{"formula": "hexagonal WC", "sg": "P-6m2", "case": "WC-type phase, uniaxially strained normal to (0001), no Poisson relaxation", "xc": "DFT (r2SCAN)", "lowest phonon frequency (over a small supercell's wavevectors without the translations, negative if imaginary, at 12% tensile strain) [THz]": 2.89}
{"formula": "reaction SiCl* → Cl* + Si* on Si-terminated NbSi2(10-12) precovered with 3.9 N per nm²", "case": "A = 1.53 nm²", "xc": "RPBE//rev-vdW-DF2", "remark": "not checked against measurements; the surface itself rearranges; the layer rearranges into a lower form than its reference; the layer has a lower arrangement that the search missed; the search may have missed a lower arrangement of the layer", "reaction energy (each species adsorbed separately) [eV]": 0.27}
{"formula": "clean α-Al2O3(1-102)", "case": "C atom (in C2H5S; bonded to 3 H and C) of reacted EtSH (split into C2H5S (on Al) and H (on O)), adsorbate coverage of 0.82 per nm²", "xc": "r²SCAN on r²SCAN+rVV10 geometries", "remark": "other products may be lower", "Bader charge of C (ground state) [e]": -0.06, "Bader charge of C (with the core hole, counting its charge) [e]": -1.16, "adsorbate's gain of Bader electrons with the core hole (which overstates the charge transfer)": 0.13}
{"formula": "bare h-La2O3(0001)", "case": "O atom (bonded to H and C, and to La of the surface; donating an H bond to O) of intact adsorbed acetylacetone (enol), adsorbate coverage of 0.83 per nm²", "xc": "r²SCAN+rVV10", "remark": "at best metastable, as a reacted form is lower", "bond length O-H [Å]": 1.00, "bond length O-C [Å]": 1.43, "bond length O-La (to the surface) [Å]": 2.59, "hydrogen-bond length from H to its acceptor (donated to O) [Å]": 1.62, "height above the adsorbate-free surface's top heavy atom [Å]": 1.8}
{"formula": "zb-AlN:Be,Ge with Be on 16.7% and Ge on 16.7% of cation sites", "case": "zero stress, one Al32Be8Ge8N48 special quasirandom structure (SQS)", "xc": "r²SCAN+rVV10", "volume per cation site [Å³]": 20.10}
{"formula": "monoclinic ZrO2", "sg": "P21/c", "case": "Pd on Zr's site, charge +1, spin 1/2, about C1 symmetry, nucleus: Zr with 7 O at 2.04 to 2.30 Å, 4.78 Å from the atom with the most spin", "xc": "r²SCAN on HSE06 geometries", "remark": "hardly checked against measurements for such a metal; a lower, rearranged state exists; the isotropic part lacks core polarization; in a test radical the isotropic part was over 25% off the all-electron value", "axial ⁹¹Zr hyperfine coupling b (A∥ = a + 2b) [MHz]": -0.69}
{"formula": "polar orthorhombic (Pca21) ZrO2 with Si on 3.12% of the cation sites and Sn on 3.12% of the cation sites", "case": "stress-free, one quasi-random Zr30SiSnO64 cell, single domain, axis 1 the long one and 3 along the polarization as counted from fluorite", "xc": "DFT (LDA)", "remark": "not checked against measurements", "elastic constant C11 [GPa]": 346, "elastic constant C22 [GPa]": 375, "elastic constant C33 [GPa]": 370, "elastic constant C23 [GPa]": 131, "elastic constant C13 [GPa]": 111, "elastic constant C12 [GPa]": 137}
{"formula": "F on O's site in amorphous In-Ga-Zn oxide (In:Ga:Zn = 1:3:6)", "case": "at an O site originally bonded to Zn at 1.92 Å, Zn at 1.97 Å, Ga at 2.03 Å, In at 2.23 Å, Fermi level at the conduction band minimum, against ½F2 and ½O2", "xc": "HSE06 (relaxed in HSE06)", "remark": "a learned potential made the glass; not checked against measurements; one site in one model; a lower form of another sort isn't counted", "formation energy (charge +1) [eV]": -0.50}
{"formula": "Br-doped wurtzite CdS (P6₃mc) with 6.25% of the S sites replaced by Br (1.2×10²¹ cm⁻³)", "case": "periodic impurity array (q = 0), undoped r2SCAN+rVV10 latt. params., w/o SOC", "xc": "HSE06 on r²SCAN geometries", "remark": "this method missed its lab check", "calculated change in the band gap on doping (between the host-like band edges) [eV]": -0.176}
{"formula": "Hf0.75Zr0.25O2:La (12.5 cat%) in the monoclinic P21/c phase with compensating V_O on 3.12% of sites", "case": "zero stress, one Hf21Zr7La4O62 special quasirandom structure (SQS)", "xc": "r²SCAN+rVV10", "remark": "not checked against measurements", "energy relative to the polar Pca21 phase [meV per formula unit]": -2.6}
{"formula": "RP Sr5Hf4O13", "case": "Cmc2_1 relaxed to zero stress, ideal-RP-cell axes with a ≤ b, single domain, constant strain, 0 K", "xc": "r²SCAN+rVV10 with PBEsol's Born charges and ε∞", "remark": "not checked against measurements", "permittivity between fields of ±1 MV/cm (along b)": 27.2, "polarization induced by 1 MV/cm (along b, in the stiffer sense) [μC/cm²]": 2.31, "energy density stored at 1 MV/cm (along b, in the stiffer sense) [J/cm³]": 1.15, "polarization induced by 1 MV/cm (along b, in the softer sense) [μC/cm²]": 2.34, "energy density stored at 1 MV/cm (along b, in the softer sense) [J/cm³]": 1.17}
{"formula": "Ga dangling bond with three N back-bonds and added NH2 near the SiO2 interface on the polar faces of GaN", "case": "0.6 Å deep in GaN, interface 1, Ga-face (0001) GaN/SiO2", "xc": "hybrid DFT (HSE06)", "remark": "one site in one model; shallow levels aren't counted; a lower structure may be missing; the passivant also bonds to other atoms; its depth differs with its charge", "stable charge with the Fermi level at the VBM of GaN [e]": 2, "stable charge with the Fermi level at the CBM of GaN [e]": 0.00}
{"formula": "reaction Rh(MeCp)(chd)* → Rh(chd)* + (MeCp)* on Rh(111) precovered with 7.6 O per nm²", "case": "1.57 nm² cell, chd: 1,3-cyclohexadiene", "xc": "RPBE//rev-vdW-DF2", "remark": "the layer has a lower arrangement that the search missed; the search may have missed a lower arrangement of the layer; any barrier to entering the layer is left out", "energy of the transition state relative to the gas-phase reactant [eV]": 1.89}
{"formula": "zircon-type HfSiO4", "case": "Cu-for-Hf substitution, charge 0, spin 3/2, about Cs symmetry, nucleus: O with 1 Si at 1.67 Å and 1 Hf at 2.15 Å, 2.88 Å from the atom with the most spin", "xc": "hybrid DFT (HSE06)", "remark": "a lower, rearranged state exists; the ground state is unsure", "isotropic ¹⁷O hyperfine coupling a [MHz]": -16.9, "axial ¹⁷O hyperfine coupling b (A∥ = a + 2b) [MHz]": -39.2, "quadrupole coupling eQVzz/h of ¹⁷O [MHz]": -12.9, "field-gradient asymmetry η": 0.67, "net spin on the atom (in its Voronoi cell) [electrons]": 0.746, "net s spin on the atom (in its PAW sphere) [electrons]": 0.012}
{"formula": "gaseous ReO2Cl2", "case": "name: dichlorodioxorhenium", "xc": "G0W0@ωB97X-D3(BJ)//ωB97X-D3(BJ)", "remark": "not checked against measurements", "binding energy of occupied level 19 (counted from the highest, with levels of like energy grouped) [eV]": 30.2}
{"formula": "hydroxylated bixbyite In2O3(111), with 3.4 bridging OH per nm²", "case": "Mo atom (in F5Mo; bonded to 5 F, and to O of the surface) of reacted MoF6 (split into F5MoO (with O from the slab, on In) and F (on In)), coverage 0.56 per nm²", "xc": "HSE06 ΔSCF on r²SCAN+rVV10 geometries", "remark": "its lab check passed, but had no case like this; its calibration, in a metal, may not carry over; other products may be lower; less sure, as electrons probably drifted into a level that the hole pulls down; functionals disagree widely; less sure for a transition metal in a compound", "core-level Mo 3d5/2 binding energy (from the vacuum level of the adsorbate-free surface, calibrated to one measured line) [eV]": 239.10}
{"formula": "Ca substitutional at the Mo site of freestanding single-layer 2H-MoS2", "xc": "r²SCAN+rVV10", "remark": "such values missed their lab check", "transition level above valence band (+1/0) [eV]": -0.13, "transition level below conduction band (+1/0) [eV]": 1.90, "transition level relative to the vacuum level (+1/0) [eV]": -6.29, "transition level above valence band (0/-1) [eV]": 0.86, "transition level below conduction band (0/-1) [eV]": 0.91, "transition level relative to the vacuum level (0/-1) [eV]": -5.30}
{"formula": "Ta(NH3)I* isomerization to Ta(NH2)(HI)* on ε-TaN(10-11) (N termination)", "xc": "optB88-vdW//rev-vdW-DF2", "remark": "the same calculation in rev-vdW-DF2 missed its lab check; the path's real top is probably higher; only an estimate, as no saddle converged", "activation barrier from the adsorbed reactant [eV]": 1.70}
{"formula": "the aqueous cleavage of the Si-N bond of SiF3-N(SiH3)2 (a cluster model of silicon nitride) by OH⁻", "case": "4 further explicit waters, etchant at 1 mol/L, associative path", "xc": "r²SCAN-D4/SMD//B3LYP-D4", "remark": "this method missed its lab check; a structure keeps a stray imaginary mode", "Gibbs energy of the first intermediate relative to the separated reactants (adduct, 25 °C) [kJ/mol]": -13.9}
{"formula": "amorphous In-Ga-Zn oxide (In:Ga:Zn = 3:1:1)", "case": "Ga atom (bonded to 4 O; 3.79 Å from the defect) at an O vacancy with one H 2.9 Å away (charge -1; as H on metal; the missing O was bonded to 2 In, 1 Ga and 1 Zn; the metals nearest to the vacant site are Ga at 1.4 Å, In at 2.0 Å, In at 2.2 Å, Zn at 2.4 Å and Ga at 3.2 Å)", "xc": "HSE06 on r²SCAN geometries", "remark": "such values missed their lab check; a learned potential made the glass; the structure isn't a minimum in HSE06; it may ionize in a larger cell; metals trap two of the electrons, and in HSE06 such forms are almost never as stable as charge +1", "quadrupole coupling C_Q of ⁷¹Ga [MHz]": -12.3}
{"formula": "bare (110) surface of NiAl", "case": "ordered monolayer of the sulfonic acid C12H26O3S (R-SO3H → RSO3* + ½ H2, R = dodecyl), molecular coverage 4.33 nm⁻², 1 per periodic cell", "xc": "rev-vdW-DF2", "remark": "this kind of calculation missed its lab check; such tilts were far too large", "tilt of the tails from the surface normal [degrees]": 38}
{"formula": "Si2N2O glass", "case": "reaction Si-O + CH3OH → Si-OCH3 + H-O of one molecule with one Si-O bond, at a typical Si–O–Si linkage of 114°, breaking bond 1.64 Å, target Si bonded to 1 O and 3 N, leaving O to 2 Si", "xc": "transition-state theory on r²SCAN+rVV10", "remark": "not checked against measurements; a learned potential made the glass; other bonds change too; may be several orders of magnitude too high; the attacked bond doesn't fully break; a higher saddle may lie on the way; no tunnelling or back reaction", "log10 of the rate per bond in s⁻¹ (in equilibrium with the gas at 1 bar, 25 °C)": -53.0}
{"formula": "cleavage of the Si–O bond by H3PO4 in water for the Si(OH)3-OSi(OH)3 cluster model of SiO2", "case": "3 additional explicit water molecules, 1 M etchant, associative mechanism", "xc": "r²SCAN-D4/SMD//B3LYP-D4", "remark": "this method missed its lab check", "Gibbs energy barrier at 25 °C (largest rise from the reactants or any minimum reached first) [kJ/mol]": 76.6, "log10 of the Eyring rate per bond in s⁻¹ (25 °C, 1 mol/L of etchant)": -0.6}
{"formula": "non-crystalline In-Ga oxide of metal composition In:Ga = 1:2", "case": "O atom (bonded to 1 In and 2 Ga; 2.69 Å from the defect) (the higher in shift of 2 such) at an O vacancy holding one H (charge +1; as H on metal; the missing O was bonded to 3 Ga; nearest metals Ga at 1.9 Å, Ga at 2.3 Å, Ga at 2.7 Å, Ga at 2.9 Å and Ga at 2.9 Å)", "xc": "DFT (r2SCAN)", "remark": "not checked against measurements; a learned potential made the glass; without the cell's charged background, about 0.2 eV higher per unit of positive charge; with the core hole its sign may differ", "initial-state O 1s binding-energy shift (relative to its element's mean in the defect-free film) [eV]": -0.04, "initial-state O 1s binding-energy shift (relative to the same atom without the defect) [eV]": -0.12}